Computed values

We ran DFT (r2SCAN) on Th4Pa3Ru3 (Pnma) and found that its bulk modulus is 91 GPa.
We ran DFT-PBE on AGSe (AgGaSe2) (R-3m) and found that its mass per unit volume is 6.70 g/cm³, its decomposition energy (negative if stable) is 179 meV per atom, its cohesive energy (E_coh) is 2.87 eV per atom and its total density of states (TDOS) at EF is 0.35 per eV per atom. As measured, AgGaSe2 (I-42d) has a cohesive energy of 3.651 eV per atom (mass spectrometry). As measured, AgGaSe2 (chalcopyrite, I-42d) has a density of 5.84 g/cm³ (X-ray).
When LiAs5O12 (P2_1/m) is calculated with DFT-PBEsol, the net magnetic moment μ is 0.00 Bohr magnetons per atom.
We ran hybrid DFT (HSE06) on Y2NCl3 (P2_1/m) and found that its formation energy from the elements is -2.27 eV per atom.
We ran r²SCAN+rVV10 on K2Pd3O4 (Fddd) and found that its volume per atom is 16.4 Å^3/atom.
When BH3 (P63/m) is calculated with r²SCAN+rVV10, the lattice energy (E_latt) is 19.3 kJ/mol.
When CdMn4O5 (I-4) is calculated with r²SCAN+U, the maximum local moment m_max is 4.02 μ_B, the Js is 0.00 T and the E(lowest non-FM order) − E(FM) is -120 meV per magnetic atom.
When TlAlO2 (R32) is calculated with DFT (r2SCAN), the mass per unit volume is 7.36 g/cm³, the decomposition energy (negative if stable) is -13 meV per atom and the cohesive energy (E_coh) is 5.17 eV per atom.